DFT results

a-InGaZnO4 model prepared by cooling at 3 K/ps, Ga atom (bonded to 4 O; 2.87 Å from the defect) at an O vacancy holding one H (charge +1; as H on metal; the missing O was bonded to 1 Ga and 2 Zn; nearest metals Ga at 1.5 Å, Zn at 2.0 Å, Zn at 2.6 Å, Ga at 2.9 Å and Ga at 2.9 Å); DFT-r2SCAN (remark: not checked against measurements; a learned potential made the glass; includes a lasting rearrangement of the glass; without the cell's charged background, about 0.2 eV higher per unit of positive charge; with the core hole its sign may differ); Ga 1s binding energy shift in the initial-state approximation, relative to the Ga mean in the pristine film 0.05 eV; initial-state gallium 1s core-electron binding energy minus that of the same atom without the defect 0.02 eV